DFT results

Q: What does r2SCAN+rVV10 give for the ligand transfer Cl* + SiI(CH3)3 → I* + SiCl(CH3)3, which hands I to a top Mg atom (originally bonded to 5 Cl) on MgCl2(10-14) (1.56 nm² cell)?
A: The length of the newly formed I-Mg bond in the product is 2.76 Å.